HoRuSi2 (space group P2_1/m) by r²SCAN -> clean-limit London penetration depth (r2SCAN, with any spin-orbit correction) 62 nm, r2SCAN superconducting coherence length in the clean limit, including any spin-orbit correction 773 nm, r2SCAN λ⟨ω²⟩ with spin-orbit correction where applied 278 meV², logarithmic average phonon frequency ω_log in r2SCAN, including any spin-orbit correction 17.4 meV
Rb2MgTe2(110) surface (space group Ibam) by r2SCAN+rVV10 -> specific surface energy 0.27 J m-2
Ba3OsN3 (space group P6_3/m) by r²SCAN -> bulk modulus 55 GPa
Sr2La2MgTi3O12(001) surface (space group P1) by r²SCAN -> specific surface energy 1.29 J m-2
Sc4Ni2C5 (space group Pmm2) by r²SCAN -> spin polarization of the current (negative for minority spin) 0.00 %, lowest plasma frequency ωp along any direction 0.99 eV, maximum directional plasma frequency ωp,max 4.42 eV, ρλ product 26.8 10⁻¹⁶ Ω m², best-axis resistivity scaling figure of merit ρ0 × λ 11.4 10⁻¹⁶ Ω m², (ρλ)_max (worst axis) 176.0 10⁻¹⁶ Ω m²
YVFe11(100) surface (space group Imm2) by r²SCAN -> specific surface energy 2.21 J m-2
PbAl4O8 (space group C2/m) by HSE06 -> magnetic moment per atom 0.00 Bohr magnetons per atom
Zr5O2N(100) surface (space group C2/c) by r²SCAN -> specific surface energy 1.85 J m-2